Simulation summary

| formula | system | method | remark | energy change on filling the oxygen vacancy from ½Cl2 (charge 0 before and +1 after, Fermi level at the conduction band edge, negative if favourable) [eV] | energy change on filling the oxygen vacancy from ½Cl2 (charge +2 before and +1 after, Fermi level at the conduction band edge, negative if favourable) [eV] |
|---|---|---|---|---|---|
| substitutional Cl at the O site in amorphous In2O3 | on the site of a host O formerly bound to In (2.09 Å), In (2.14 Å), In (2.21 Å) and In (2.27 Å) | DFT-r2SCAN | a learned potential made the glass; not checked against measurements; one site in one model; a lower form of another sort isn't counted | -1.89 | -1.03 |